First-principles data

Formula; Symmetry; System; Functional; Remark; Result
SnHg3S4; I-42m; (100) surface, 9.0 Å film; hybrid DFT (HSE06); doubtful: it includes the strain energy of another functional's geometry; surface energy 0.26 J/m²
Zn6AgAu8; -; slab cut parallel to the (0001) plane, around 11 Å in thickness, indices relative to the ordered structure's axes; DFT (r2SCAN); -; theoretical band gap 0.00 eV
Ti6Co7; R-3m; (10-11) surface, 4.0 Å film; DFT (r2SCAN); doubtful; "mean distance to the nearest neighbour 2.413 Å; distance between the film's outermost nuclei 3.565 Å; shortest distance between two atoms 2.359 Å"
ordered BaYSb0.5As0.5; Cmcm; -; DFT (r2SCAN); -; "density of states within about 0.4 eV of the Fermi level 1.042 states/eV per atom; energy of mixing from BaYAs and BaYSb in the I4/mmm structure 16.61 meV/atom"